Simulation summary

orthorhombic Rb2NaCrOF5 (Fmm2, #42); r2SCAN+U; average electron effective mass: 9.30 m₀
orthorhombic ZnNiPt2O6 (Cmmm, #65); r2SCAN+U; average electron effective mass: 2.70 m₀
RbLi3U4S12 (Im-3); r²SCAN; average electron effective mass: 7.80 m₀
triclinic RbKMnS3 (P-1, #2); r2SCAN+rVV10; average electron effective mass: 3.10 m₀